Simulation summary

Crystal	Symmetry	Case	Theory	Result	measured
Mn2FeTaO6	R3, #146	-	derived from displacements and Berry phases for the dielectric response (r2SCAN+U)	average polar-mode frequency ⟨ω⟩ 238 cm^-1	-
rock-salt yttrium monosulphide	-	-	r2SCAN+rVV10	bulk modulus 103 GPa	bulk modulus = 93 GPa
GeSiTe3	P-31m, #162	(0001) slab	r2SCAN+D4	work function φ 5.08 eV	-
CeIr2P2	P4/nmm, #129	-	DFT-r2SCAN	computed band gap 0.00 eV	-
cation-ordered wurtzite Zn3WN4	-	-	Boltzmann equation in r2SCAN	proportion of κL due to wave-like phonon tunnelling at 300 K (Boltzmann equation, r2SCAN) 0.00 %; κL,max/κL,min at 300 K (r2SCAN, BTE) 1.24; 300 K lattice thermal conductivity (LTC) in the lowest-κ direction from r2SCAN Boltzmann transport calculations 33.02 W m⁻¹ K⁻¹; mean fractional phonon linewidth at T = 300 K from r²SCAN Boltzmann transport calculations 0.60 %; directionally averaged lattice contribution to the thermal conductivity at 300 K (DFT, r2SCAN) 37.0 W m⁻¹ K⁻¹	-
Ag2SnCl6	Pnnm, #58	temperature: 900, bands: hse06, carriers: holes, doping: 19	strained cells' levels (r2SCAN, without spin-orbit coupling)	hole deformation potential 3.2 eV	-
Gd3Pd4Si4	Immm, #71	-	DFT-r2SCAN	cell volume per atom 18.9 A^3/atom	-
NaTaN2	R-3m	-	G0W0@r2SCAN, before the exciton	computed G0W0 band gap without excitonic effects 2.30 eV	-